1T-SnSe2 [P-3m1], sheet, 3 layers | PBE+D3(BJ) | calculated band gap: 0.62 eV; vs expt.: bulk SnSe2 (P-3m1): band gap 1.02 eV
In3Ga2P3As2 [Cm], v(As)^0 (next to 3 Ga and 1 In), 30-atom supercell, elemental reference states | DFT-PBEsol | formation energy: 3.02 eV